rhombohedral AsGaSe2Te (R3m, rhombohedral) by r2SCAN+rVV10 => formation energy per atom -0.19 eV/atom
ZrPtS2Se2, two-dimensional structure, uniaxial strain of +1.5% parallel to the shortest primitive vector by HSE06@PBE => calculated smallest direct gap 1.774 eV
paraelectric LiNbO3, under an applied pressure of 6 GPa by LDA => calculated E_gap 2.62 eV; vs experiment: LiNbO3 (R3c) at ambient pressure: band gap 4.0 eV (approximate value)
hexagonal La2O3 (P-3m1, trigonal), +2% [11-20] uniaxial strain by PBEsol => E_strain 1.767 meV atom⁻¹, uniaxial stress σ (positive in tension) 1.866 GPa
hexagonal Na5LiSe6 (sodium lithium selenide) (P-62m, hexagonal), under an applied pressure of 3 GPa by LDA => calculated E_gap 0.00 eV
trigonal intermetallic RhAgCu (P3m1, trigonal) by PET-OMat-S (machine-learned potential) => compression modulus 147 GPa
MoSeTe (R3m), +2.25% shear strain between [1-100] and [11-20] by vdW-DF2 => E_strain 1.752 meV atom⁻¹, shear stress component 0.893 GPa
orthorhombic WO2Br2 (Pmma, orthorhombic) by PBE0@PBE => calculated E_gap 2.48 eV